Calculated properties

compound & symmetry & system & functional & remark & result \\
\hline
Sr3Cu2O4 & R-3m, no. 166 & - & r2SCAN meta-GGA & - & magnetic moment 0.0 μB per atom \\
2H-WS2 & P63/mmc, no. 194 & - & r²SCAN+rVV10 & - & magnetic moment 0.0 μB per atom \\
BaMnTaN3 & C2/c, no. 15 & - & r2SCAN meta-GGA & - & volume 15 Å³ per atom \\
GeTeSe4 & P21/c & - & r²SCAN+rVV10 & - & density 5.13 g/cm³; energy above competing phases 17 meV/atom; cohesive energy 3.04 eV/atom \\
(021)-oriented TaRe4C5 surface & Amm2, no. 38 & - & r2SCAN meta-GGA & - & surface energy 3.4 J/m² \\
P3N5 & P21/c, no. 14 & - & HSE06 hybrid DFT & - & calculated least direct gap 4.47 eV \\
CuIr2O6 & C2/m, no. 12 & - & r²SCAN+U+rVV10 & - & formation energy -0.8 eV per atom \\
LaYH4 & I41/amd & - & r2SCAN meta-GGA & - & mass that the first step gives off as H2 0.87 % \\
ZnGe(NH3)2(NH)S2 & R3, no. 146 & - & HSE06 hybrid DFT & - & volume 20 Å³ per atom \\
MgSi(BO3)2 & R-3 & - & r2SCAN meta-GGA & - & density 3.45 g/cm³; energy above competing phases 61 meV/atom; cohesive energy 6.36 eV/atom \\
Li2MgFe2O5 & R-3m, no. 166 & - & r²SCAN+U & the magnetic order is undecided & magnetic moment 0.0 μB per atom \\
(001)-oriented AgHgSiF7 surface & I212121, no. 24 & - & r2SCAN meta-GGA & - & ionization energy 7.8 eV \\
WOs3 & P63/mmc, no. 194 & - & r2SCAN meta-GGA & - & shear modulus 230 GPa; Young's modulus 579 GPa \\
Ti4Ru3Cu3 & P21/m, no. 11 & - & r2SCAN meta-GGA & the magnetic order is undecided & largest atomic moment 0.46 μB; magnetisation 0.01 T; size of the spin polarisation at Fermi level 1 %; lead of parallel spins over the best other order 3 meV per magnetic atom \\
NbVS4 & Pmma, no. 51 & - & r²SCAN+rVV10 & - & formation energy -1.1 eV per atom \\
FeCo2Si5 & R-3m, no. 166 & spin-paired calculation & r2SCAN meta-GGA & - & calculated band gap 0.0 eV \\
YCoB2O6 & R3, no. 146 & - & r²SCAN+U & - & formation energy -2.5 eV per atom \\
Zr2CrAg & P4/n & - & r2SCAN meta-GGA & - & density 7.26 g/cm³; energy above competing phases 98 meV/atom; cohesive energy 4.41 eV/atom; states at Fermi level 0.49 per eV per atom \\
InGa3S6 & Pc, no. 7 & - & r²SCAN+rVV10 & - & density 3.84 g/cm³; energy above competing phases 11 meV/atom; cohesive energy 3.82 eV/atom \\
FeCoAl4 & I41/amd, no. 141 & - & r2SCAN meta-GGA & - & bulk modulus 154 GPa \\
In2SiO5 & P21/c, no. 14 & - & r2SCAN meta-GGA & - & formation energy -2.2 eV per atom \\
Cu3Co4O7 & R3m & - & r²SCAN+U & - & volume 10 Å³ per atom \\
Au2CmBr5 & Fddd, no. 70 & - & r²SCAN+rVV10 & - & volume 31 Å³ per atom \\
AcVGe3 & P63/mmc & double counting: fixed, bands: r2scan, kelvin: 600 & r²SCAN+DMFT at 600 K with a fixed double counting & - & magnetic ions' share of the states at the poorer edge of the gap by DMFT, taken as 0 if there is no gap or a wide band sets it 0.00 % \\